Calculated properties

Formula	System	Theory	Remark	WF of the uncoated surface [eV]
clean copper (100) surface	ordered monolayer of the thiol C11H24OS (R-SH → RS* + ½ H2, R = 11-hydroxyundecyl), coverage 5.26 molecules nm⁻², 2 per surface cell	BEEF-vdW on rev-vdW-DF2 geometries	not checked against measurements	4.74